gaseous Zn(acac)2, name: bis(acetylacetonato)zinc by G0W0@ωB97X-D3(BJ)//ωB97X-D3(BJ) (remark: not checked against measurements) => binding energy of occupied level 26 (counted from the highest, with levels of like energy grouped) 23.9 eV, binding energy of occupied level 27 (counted from the highest, with levels of like energy grouped) 24.6 eV, binding energy of occupied level 28 (counted from the highest, with levels of like energy grouped) 31.4 eV
gaseous ZnCl(hfac), name: chloro(hexafluoroacetylacetonato)zinc by G0W0@ωB97X-D3(BJ)//ωB97X-D3(BJ) (remark: not checked against measurements) => binding energy of occupied level 26 (counted from the highest, with levels of like energy grouped) 22.7 eV, binding energy of occupied level 27 (counted from the highest, with levels of like energy grouped) 24.4 eV, binding energy of occupied level 28 (counted from the highest, with levels of like energy grouped) 24.5 eV, binding energy of occupied level 29 (counted from the highest, with levels of like energy grouped) 25.3 eV, binding energy of occupied level 30 (counted from the highest, with levels of like energy grouped) 26.4 eV, binding energy of occupied level 31 (counted from the highest, with levels of like energy grouped) 33.6 eV